Compound; System; Method; Remark; Oxygen-17 quadrupolar coupling C_Q [MHz]
indium zinc oxide (amorphous, 5 In per 1 Zn); "O atom (bonded to 4 In; 3.23 Å from the defect) at an O vacancy (charge 0; the missing O was bonded to 3 In; nearest metals In at 1.8 Å, In at 1.9 Å, In at 2.4 Å, Zn at 3.0 Å and In at 3.8 Å)"; LAK on r²SCAN geometries; "such values missed their lab check; a learned potential made the glass"; 1.41
amorphous In-Ga-Zn oxide (In:Ga:Zn = 2:1:1); "O atom (bonded to 3 In and 1 Zn; 2.67 Å from the defect) at interstitial H (charge +1; as a hydroxyl; nearest metals Ga at 2.3 Å, In at 2.6 Å, In at 2.8 Å, Ga at 3.1 Å and In at 3.2 Å)"; LAK on r²SCAN geometries; "such values missed their lab check; a learned potential made the glass; includes a lasting rearrangement of the glass"; -1.81
amorphous In-Ga-Zn-O (In:Ga:Zn = 2:1:3); "O atom (bonded to 1 In and 3 Zn; 3.41 Å from the defect) at an O vacancy (charge +2; the missing O was bonded to 2 In and 1 Zn; nearest metals Zn at 2.1 Å, In at 2.4 Å, In at 2.8 Å, Zn at 3.1 Å and Zn at 3.1 Å)"; LAK on r²SCAN geometries; "such values missed their lab check; a learned potential made the glass; includes a lasting rearrangement of the glass"; 3.37
indium zinc oxide (amorphous, 1 In per 2 Zn); "O atom (bonded to 1 In and 3 Zn; 2.61 Å from the defect) at an O vacancy holding one H (charge +1; as H on metal; the missing O was bonded to 1 In and 3 Zn; nearest metals Zn at 1.9 Å, Zn at 2.0 Å, In at 2.3 Å, Zn at 2.6 Å and Zn at 3.4 Å)"; HSE06 on r²SCAN geometries; "such values missed their lab check; a learned potential made the glass"; 1.98